Calculated properties

* ordered WSe0.25S1.75 (Cm, No. 8), -3.6% (100) biaxial strain: GFN1-xTB (tight binding) (remark: doubtful) hole mass (harmonic mean over directions) 2.707 m_e
* TiAl2 (Immm, No. 71), keeping the NiAl2 lattice: DFT (PBE) (remark: without LO-TO splitting) highest zone-center phonon 408 cm-1